DFT results

Task: estimate the DFT-HSE06 result for Mg at an interstitial site in ZnInGaO₄ (R3m) (ordered cell, defect charge +2).
Answer: on-site force constant of Mg (softest direction) 9.5 eV/Å², on-site force constant of Mg (intermediate direction) 12.5 eV/Å² and on-site force constant of Mg (stiffest direction) 12.5 eV/Å²